HISS run on an O vacancy with added 2 H near the interface of amorphous HfO2 on amorphous In2O3, 2.4 Å into the amorphous In2O3 from interface 1 (remark: one site in one model; shallow levels aren't counted; the passivant doesn't stay bonded at the defect; a nearby site is lower; a lower state of another sort isn't counted) finished: q(EF = E_VBM), a-In2O3 = 4 e, defect charge state with the Fermi level at the conduction band edge of amorphous In2O3 = 2 e